According to r2SCAN meta-GGA, Pt3AuSb8 in R-3 has a density of electronic states g(E) within roughly 0.4 eV on either side of the Fermi level of 0.288 states/eV per atom.

At the r2SCAN meta-GGA level, Zr₅Hf₂C₃N₄ in R3m (at 8 GPa) shows a density of electronic states g(E) within roughly 0.4 eV on either side of the Fermi level of 0.227 states/eV per atom.